First-principles data

a vacant Si site near the SiO<sub>2</sub>/Si(001) interface (structural model 3) (4.9 Å into Si from interface 1, 4-fold Si-coordinated site) was studied in HSE06 (remark: one site in one model; a broken-symmetry spin state), where its integrated spin density in charge state 0 equals 0.00 μ_B, its closest Si–Si distance across the vacancy at charge 0 equals 2.69 Å and its Hirshfeld spin moment of the Si atom carrying the most spin, charge state 0 equals 0.43 μ_B. Within HSE06, a vacancy on the Si sublattice near the nitrided SiO<sub>2</sub>/4H-SiC interface on the polar faces (3.8 Å into the 4H-SiC from interface 2, the C face, (000-1), of 4H-SiC against nitrided SiO2, at a site bonded to 4 C) (remark: one site in one model) is found to have an integrated spin density in charge state -1 of 3 μ_B, a closest C–C distance across the vacancy at charge -1 of 3.30 Å and a Hirshfeld spin moment of the C atom carrying the most spin, charge state -1 of 0.52 μ_B. Within HSE06, a Si dangling bond plus S, back-bonded to two Si and one O, near the interface of a HfO<sub>2</sub>/SiO<sub>2</sub> stack on Si(001) (in the silicon, 0.6 Å away from interface 1 with SiO<sub>2</sub>, top (001) face) (remark: one site in one model; the passivant also bonds to other atoms; its rebonding leaves an atom further out short of a bond) is found to have an integrated spin density in charge state 0 of 1 μ_B, a distance from the S atom to its nearest bonded neighbor, Si, in the 0 charge state of 2.158 Å, an intrinsic atomic orbital charge, S atom, q = 0 of -0.41 e and a Hirshfeld spin moment of the Si atom carrying the most spin, charge state 0 of 0.60 μ_B. a Ga vacancy near the interface of Al2O3 on As-terminated In0.5Ga0.5As(001) (2.4 Å into the In0.5Ga0.5As from interface 2, the lower As-terminated (001) face of In0.5Ga0.5As against Al2O3, at a site bonded to 4 As) was studied in HSE06 (remark: one site in one model), where its integrated spin density in charge state -3 equals 0.00 μ_B and its closest As–As distance across the vacancy at charge -3 equals 3.55 Å. Within HSE06, a vacant O site with 2 neighboring Hf exchanged for 2 La near the boundary between an amorphous HfO<sub>2</sub> film and the underlying amorphous SiO<sub>2</sub> (within non-crystalline HfO<sub>2</sub>, 2.7 Å from interface no. 1) (remark: one site in one model) is found to have an integrated spin density in charge state 0 of 0.00 μ_B. a Ga vacancy near the interface of SiO2 on GaN(1-100) (6.3 Å into the GaN from interface 1, at a site bonded to 4 N) was studied in HSE06 (remark: one site in one model; the defect moves or rebonds away from this site), where its integrated spin density in charge state +3 equals 0.00 μ_B and its closest N–N distance across the vacancy at charge +3 equals 1.27 Å. the B_Si–H complex near the Si(001)/Si<sub>4</sub>O<sub>5</sub>N<sub>2</sub> interface (Si side of interface 1, d = 7.7 Å) was studied in HSE06 (remark: one site in one model; the passivant doesn't stay bonded at the defect), where its integrated spin density in charge state -2 equals 0.00 μ_B.